First-principles data

When interstitial tantalum (Ta_i) diffusion in divanadium nitride (V2N) in P-31m is calculated with DFT-r2SCAN, the Q_Bader(Ta), lowest-energy state is 0.93 e, the magnetic moment of Ta in the lowest-energy state is 0 Bohr magnetons, the ΔV_rel (ground state) is 17.7 Å3 and the nearest tantalum-nitrogen separation in the lowest-energy state is 2.07 angstrom.
We ran r2SCAN+rVV10 on the reaction As-Se + HCl → As-Cl + H-Se of one molecule with one As-Se bond in non-crystalline As2Se3 (representative scissile bond of 2.41 Å, attacked As center 3-fold coordinated by Se, departing Se 2-fold by As with a bond angle of 93°) (remark: not checked against measurements; a learned potential made the glass) and found that its initial-state energy (molecule next to the bond) referenced to the free gas and the bare glass is 0.96 eV.
When SiH3Cl adsorbate on Co/Si-terminated CoSi(100) with a preadsorbed iPr-dad density of 0.6 nm⁻² (1.56 nm² cell, iPr-dad: 1,4-diisopropyl-1,4-diazabutadiene) is calculated with rev-vdW-DF2 (remark: it may split as it lands), the net QTAIM charge on the adsorbate is -0.25 e, the adsorption-induced work function change is 0.19 eV and the upper end of the adsorbate's harmonic vibrational spectrum is 2094 cm⁻¹.
We ran HSE06 (partly with r2SCAN force constants) + T-matrix and Boltzmann transport on tin substituting for zirconium in monoclinic zirconia (neutral, defect concentration 1 × 10²⁰ cm⁻³) (remark: the same calculation in r2SCAN missed its lab check; the host's anharmonic force constants fit less well than usual) and found that its average phonon-defect scattering rate at 8 THz due to the mass difference only is 7.3 ns⁻¹.
We ran HISS on interstitial O near the SiO2/Si(001) interface under 1.5% biaxial compressive strain (0.1 Å into the Si from interface 1, bonded to 2 Si at charge 0 and to 2 Si at charge -2, EF at the Si VBM, vs. O2 molecules) (remark: one site in one model; its rebonding leaves an atom further out short of a bond; not checked against measurements) and found that its E^f (q = -1) is -0.14 eV and its E^f (q = -2) is 1.18 eV.
When an O atom (bonded to 2 Ga and 2 Zn; 2.80 Å from the defect) at interstitial H (charge -1; as H on metal; nearest metals Ga at 1.6 Å, Ga at 2.7 Å, Ga at 2.9 Å, Zn at 3.2 Å and Zn at 3.4 Å) in amorphous phase of In-Ga-Zn-O with 1:2:1 cation stoichiometry is calculated with DFT-r2SCAN (remark: such values missed their lab check; a learned potential made the glass; usually not the lowest form at this charge), the ¹⁷O quadrupole coupling C_Q (eQV_zz/h) is 1.68 MHz and the ηQ is 0.43.
We ran LAK ΔSCF on r2SCAN geometries on a Ga atom (with a share of the trapped electrons; neighbours O at 1.90, 1.90 and 1.92 Å; nearest metal Ga at 2.46 Å; 3.9 Å from the defect) at an O vacancy holding one H (charge -1; as H on metal; the missing O was bonded to 2 Ga and 1 Zn; nearest metals Ga at 1.6 Å, Zn at 1.8 Å, Ga at 3.1 Å, Zn at 3.4 Å and Ga at 3.5 Å) in amorphous Ga-Zn oxide (Ga:Zn = 2:1) (remark: not checked against measurements; a learned potential made the glass; metals trap two of the electrons; without the cell's charged background, about 0.2 eV higher per unit of positive charge) and found that its Ga 2p chemical shift in binding energy, referenced to the average of all Ga sites in the defect-free film is -0.59 eV.
When an ordered monolayer of C6H6O (R-OH → RO* + ½ H2, R = phenyl) on bare NiAl(110) (3.46 molecules per nm², 2 per cell) is calculated with optB88-vdW on rev-vdW-DF2 geometries (remark: not checked against measurements), the energy of reaction per attached molecule starting from the unfunctionalised substrate and the gas (negative if downhill) is -1.32 eV.
We ran DFT-HSE06 on interstitial O near the interface of Al2O3 on As-terminated In0.5Ga0.5As(001) (0.0 Å into the amorphous Al2O3 from interface 1, the upper As-terminated (001) face of In0.5Ga0.5As against Al2O3, bonded to 2 Al + 1 Ga at charge 0, bonded to 2 Al at charge -2) (remark: one site in one model; one charge is only metastable; the glass itself may hold the carrier; the defect moves or rebonds away from this site; this method missed its lab check; includes rebonding) and found that its 1D configuration coordinate offset ΔQ, charge states 0/-2 is 20.5 amu^½ Å.
We ran PBEsol on HSE06 geometries on the complex formed by gallium on a lattice site and sulfur on a lattice site in germanium-I (spin-1/2 defect with charge 0, symmetry close to C3v, in the experimental host lattice) (remark: the cell is far too small for this state; sensitive to the k-mesh) and found that its integrated spin density summed over all Ga sites is 0.01 electrons, its integrated spin density summed over all Ge sites is 0.94 electrons and its integrated spin density summed over all S sites is 0.05 electrons.
We ran G0W0@ωB97X-D3(BJ)//ωB97X-D3(BJ) on gaseous Si(NH2)2 (name: diamidosilicon) and found that its ionisation energy of occupied level 7, counted from the highest, degenerate levels grouped is 17.4 eV.
When the reaction O-H* + O-Hf(NEtMe)3* → (O)2Hf(NEtMe)2* + HNEtMe (later ligand exchange; following O-H* + Hf(NEtMe)4 → O-Hf(NEtMe)3* + HNEtMe; the grafted Hf is bonded to one O and two OH of the surface) on hydroxylated α-Al2O3(0001) with 15.3 bridging OH/nm² (1.37 nm² slab cell) is calculated with HSE06-D3(BJ)//r2SCAN+rVV10 (remark: r2SCAN+rVV10 missed its lab check on barriers; the path ends above the lowest product, and the step's own rise may be far lower), the overall barrier height, largest energy difference between any state and a later, higher one, counting desorption is 0.95 eV.
We ran LAK on r2SCAN geometries on an O atom (bonded to 2 Ga and 1 Zn; 3.92 Å from the defect) at an O vacancy with one H 2.2 Å away (charge -1; as H on metal; the missing O was bonded to 2 Ga and 1 Zn; the metals nearest to the vacant site are Ga at 1.4 Å, Ga at 1.6 Å, Zn at 2.4 Å, Ga at 2.7 Å and Zn at 3.1 Å) in amorphous Ga-Zn-O with Ga:Zn = 5:1 (remark: such values missed their lab check; a learned potential made the glass; metals trap two of the electrons) and found that its ¹⁷O quadrupole coupling C_Q (eQV_zz/h) is 5.47 MHz.
We ran r2SCAN+rVV10 on NO adsorbed at the bare (110) facet of GaAs (non-dissociative adsorption, θ = 0.74 nm⁻²) and found that its surface distortion energy is 0.05 eV, its adsorbate contribution to the deformation energy is 0.00 eV, its interaction energy between the distorted adsorbate and distorted surface is -0.57 eV, its nonlocal dispersion component of E_ads is -0.11 eV, its ΔZPE of adsorption is 0.03 eV and its highest normal-mode wavenumber of the adsorbate in the harmonic approximation is 1792 cm⁻¹.
We ran r2SCAN+rVV10 on the etch step (*NH)2(*O)Si(OH) + HF(g) + NH3(g) → (*NH)2SiF(OH) + *OH + NH3(g) (HF breaking the Si-O back bond, with NH3 as the proton's relay) on a-Si2N2O (1.7 NH2 nm⁻², 3.4 OH nm⁻², 3.4 NH nm⁻²) (attack on the 1.66 Å bond of the Si with pre-reaction bonds to O (1.62, 1.66 Å) and N (1.70, 1.73 Å), in a cell of 1.18 nm²) (remark: its edge-sharing tetrahedra may be unusually reactive; one patch of a glass that a learned potential made; one site of one small amorphous model; the surface is metastable, as it has a lower form) and found that its highest occupied eigenvalue of the reacted slab, referenced to the vacuum level, with no gas-phase products present is -5.87 eV, its vacuum-aligned lowest unoccupied level of the product slab, free of gaseous products is -1.41 eV and its Δμ per cell along the outward normal (final minus initial surface, any gaseous product removed) is -0.18 e Å.
When the reaction Ir(cod)(Cp)* → Ir(cod)* + (Cp)* on Ir(211) precovered with 7.7 NH per nm² (1.82 nm² cell, cod: 1,5-cyclooctadiene) is calculated with harmonic transition-state theory on RPBE//rev-vdW-DF2 (remark: an adsorbate's ring lies on the surface, and has nearly left its metal; a lower path may have been missed; DFT didn't follow the whole path; may be too fast, as any rise to the separated fragments isn't counted; the reactant is unbound in this method, so this means little), the log10 of the forward rate coefficient in s⁻¹ at 200 °C is 4.5, the log10 of the forward rate coefficient in s⁻¹ at 300 °C is 6.2 and the log10 of the forward rate coefficient in s⁻¹ at 400 °C is 7.4.